DFT results

[r²SCAN+rVV10] ZnN6 (P21/c), +1.5% equibiaxial strain in (100), other strain components zero: total energy per atom referenced to zero strain = 0.996 meV atom⁻¹, average in-plane stress (tensile positive) = 0.745 GPa
[DFT (PBEsol)] Mg3BN3 (P63/mmc), at 12 GPa (remark: without LO-TO splitting): ω_max(Γ) = 1886 cm-1
[HSE06 hybrid DFT] Cu2PtTi (P4/mmm), in the HfPtCu2 lattice (remark: without LO-TO splitting): ω_max(Γ) = 224 cm-1
[vdW-DF2] SbSBr (C2/m), at 2 GPa: lowest optical-branch frequency at the BZ center (negative for an imaginary mode) = 39.40 cm-1
[r2SCAN meta-GGA] GaTi2N (R-3m): mean atomic volume = 12.9 Å3/atom
[HSE06 hybrid DFT] Ga2Mg3O6 (R3m), -0.8% (0001) biaxial strain: calculated direct band gap = 4.507 eV
[OFR2] AuZrGe2 (P4/mmm): mean atomic volume = 17.5 Å3/atom
[DFT (PBEsol)] Ba2TlCsBr6 (R3): lowest optical-branch frequency at the BZ center (negative for an imaginary mode) = 31.17 cm-1, one-third of the trace of the high-frequency dielectric tensor = 3.083, static refractive index n(0) averaged over directions = 1.756, n_e − n_o = -0.024